Within r2SCAN, a tin dopant on an indium site (site 3 of 4) in In4Al3P3As4 (space group Cm, #8) (1 in 12) is found to have a unit-cell edge length a of 7.162 Å, a b-axis length of 4.136 Å, a c lattice constant of 23.78 Å, a mean dopant-site bond length (CN = 4) of 2.609 Å and a per-atom volume change ΔV/V0 of 0.740 %.

Within PBEsol, a lanthanum dopant on a barium site (site 2 of 2) in Ba3NbFe2O9 (space group P-3m1, #164) (11.1% La) is found to have a unit-cell edge length a of 5.580 Å, a c lattice constant of 6.868 Å, a mean dopant-site bond length (CN = 12) of 2.713 Å and a per-atom volume change ΔV/V0 of -0.585 %.